Computed values

| Compound | Space group | Functional | Result |
|---|---|---|---|
| NaMnF5 | Immm | r2SCAN+U | formation energy -2.69 eV per atom |
| Ba3Mn9Sb2As6 | I-4m2 | r2SCAN+rVV10 | calculated band gap 0.15 eV |